o-HfO₂ (Pca2₁), Hf-site La (La_Hf), charge 0, spin 1/2, about C1 symmetry, nucleus: O with 1 O at 2.08 Å, 2 Hf at 2.09 to 2.10 Å and 1 La at 2.32 Å, with the most spin; HSE06 (remark: a lower, rearranged state exists; the electron may be partly the host's own); isotropic ¹⁷O hyperfine coupling a: -57.9 MHz; axial ¹⁷O hyperfine coupling b (A∥ = a + 2b): -87.1 MHz; quadrupole coupling eQVzz/h of ¹⁷O: -9.04 MHz; field-gradient asymmetry η: 0.40; net spin on the atom (in its Voronoi cell): 0.527 electrons; net s spin on the atom (in its PAW sphere): 0.011 electrons
ordered Hf₀.₅Zr₀.₅O₂ (Pc), Hf-site W (W_Hf), polar orthorhombic phase, Hf and Zr in alternate (001) planes, charge +1, spin 1/2, about C1 symmetry, nucleus: O with 1 W at 2.03 Å, 1 Hf at 2.09 Å and 1 Zr at 2.20 Å, 2.03 Å from the atom with the most spin; HSE06; isotropic ¹⁷O hyperfine coupling a: 1.42 MHz; axial ¹⁷O hyperfine coupling b (A∥ = a + 2b): -3.76 MHz; quadrupole coupling eQVzz/h of ¹⁷O: 3.08 MHz; field-gradient asymmetry η: 0.86; net spin on the atom (in its Voronoi cell): 0.025 electrons; net p spin on the atom (in its PAW sphere): 0.003 electrons
monoclinic ZrO₂ (P2₁/c), Nb-C pair (Nb_Zr–C_O), charge 0, spin 1/2, on the O site with 4 Zr at a mean 2.21 Å, about C1 symmetry, nucleus: O with 1 Nb at 2.03 Å and 2 Zr at 2.10 to 2.16 Å, 2.74 Å from the atom with the most spin; PBEsol on HSE06 geometries (remark: this charge is never the stable one); isotropic ¹⁷O hyperfine coupling a: -5.66 MHz; axial ¹⁷O hyperfine coupling b (A∥ = a + 2b): -3.09 MHz; quadrupole coupling eQVzz/h of ¹⁷O: -1.36 MHz; net spin on the atom (in its Voronoi cell): 0.019 electrons
β-Ga₂O₃, Ga-site Cd (Cd_Ga), charge +1, spin 1, on the Ga site with 6 O at a mean 2.00 Å, about Cs symmetry, nucleus: O with 2 Ga at 1.88 to 2.01 Å and 1 Cd at 2.17 Å, with the most spin, mean of 2 alike; r2SCAN on HSE06 geometries (remark: in a test radical the isotropic part was over 25% off the all-electron value); isotropic ¹⁷O hyperfine coupling a: -24.9 MHz; axial ¹⁷O hyperfine coupling b (A∥ = a + 2b): -31.4 MHz
alpha-Al₂O₃ (R3̄c), Zr-C pair (Zr_Al–C_O), charge 0, spin 1/2, about C1 symmetry, nucleus: O with 4 Al at 1.85 to 2.01 Å, 2.66 Å from the atom with the most spin; PBEsol on HSE06 geometries; isotropic ¹⁷O hyperfine coupling a: -13.5 MHz; axial ¹⁷O hyperfine coupling b (A∥ = a + 2b): -6.89 MHz; quadrupole coupling eQVzz/h of ¹⁷O: 2.41 MHz; net spin on the atom (in its Voronoi cell): 0.043 electrons
MgO (Fm-3m), B on Mg's site next to Ti on Mg's site, charge -1, spin 1, about Cs symmetry, nucleus: O with 4 Mg at 1.89 to 2.09 Å and 1 Ti at 2.08 Å, 2.08 Å from the atom with the most spin; PBEsol on HSE06 geometries; isotropic ¹⁷O hyperfine coupling a: 5.14 MHz; axial ¹⁷O hyperfine coupling b (A∥ = a + 2b): 0.82 MHz; quadrupole coupling eQVzz/h of ¹⁷O: 3.70 MHz; net spin on the atom (in its Voronoi cell): 0.007 electrons
alpha-quartz SiO2 (P3221), Al on Si's site next to Sn on Si's site, charge 0, spin 1/2, about C1 symmetry, nucleus: O with 1 Si at 1.59 Å and 1 Al at 1.69 Å, 2.67 Å from the atom with the most spin; DD-PBE0 on HSE06 geometries (remark: HSE06, which gave the structure, may spread the hole too far); isotropic ¹⁷O hyperfine coupling a: -1.74 MHz; axial ¹⁷O hyperfine coupling b (A∥ = a + 2b): -4.86 MHz; quadrupole coupling eQVzz/h of ¹⁷O: -3.74 MHz; net spin on the atom (in its Voronoi cell): 0.024 electrons
bixbyite In₂O₃, Sn-Mg pair (Sn_In–Mg_In), charge +1, spin 1/2, on the In site with 6 O at a mean 2.18 Å and the In site with 6 O at a mean 2.19 Å, about C1 symmetry, nucleus: O with 1 Mg at 2.09 Å and 3 In at 2.20 to 2.25 Å, 2.55 Å from the atom with the most spin; PBEsol on HSE06 geometries; isotropic ¹⁷O hyperfine coupling a: -18.5 MHz; axial ¹⁷O hyperfine coupling b (A∥ = a + 2b): -33.6 MHz; quadrupole coupling eQVzz/h of ¹⁷O: -3.08 MHz; net spin on the atom (in its Voronoi cell): 0.217 electrons